| Compound | Space group | Functional | Strongest Raman line [cm-1] | Strongest Raman line percent of area | Strongest Raman line efficiency [×10⁻⁹ per cm per sr] | Total Raman efficiency [×10⁻⁹ per cm per sr] | Mean electronic permittivity |
|---|---|---|---|---|---|---|---|
| AgSm3SiS7 | P63, hexagonal | r2SCAN | 395 | 24 | 370 | 1500 | 6.84 |
| Ga2Se2S | Cc, monoclinic | r2SCAN | 171 | 35 | 1400 | 3900 | 6.21 |